DFT results

[rev-vdW-DF2] Rh5GaS8 (space group F222), neutral H interstitial, 28-atom cell, from the pure elements (remark: doubtful: it includes the strain energy of another functional's geometry): defect formation energy = -0.22 eV